Computed values

[r²SCAN+SOC] InAl8 (I4/mmm), neutral In-on-Al antisite (next to 10 Al and 2 In), 27-atom cell (remark: doubtful): DOS near EF (about ±0.4 eV) = 0.418 states/eV per atom
[r2SCAN] (100)-oriented tetragonal Nb7Mo surface (I4/mmm), slab thickness = 4.6 Å: work function = 4.44 eV
[HSE06] monoclinic LaZnC (C2/m), substitutional aluminum on the zinc site, 1 out of 8 (remark: doubtful: it includes the strain energy of another functional's geometry): substitutional energy = -0.32 eV
[HISS] rhombohedral YRuCo2Ga4 (R-3m), substitutional tin on the gallium site (13-fold site), 1 out of 16: DOS near EF (about ±0.4 eV) = 0.302 states/eV per atom
[SCAN] cubic RuRh7 (Fm-3m): DOS near EF (about ±0.4 eV) = 1.235 states/eV per atom
[PBEsol] (11-20)-oriented rosiaite-type MnSb2O6 surface, slab thickness = 5.2 Å: net spin moment = 0.11 Bohr magnetons per atom
[r²SCAN+SOC] tetragonal CaPd4P2 (P42/mnm), substitutional lanthanum on the calcium site, 1 out of 4: substitutional energy = -0.75 eV
[LAK] triclinic NbVO5 (P-1) (remark: doubtful: it includes the strain energy of another functional's geometry): enthalpy of mixing ΔH_mix from the C2/c end members Nb2O5 and V2O5 = 8.940 meV atom⁻¹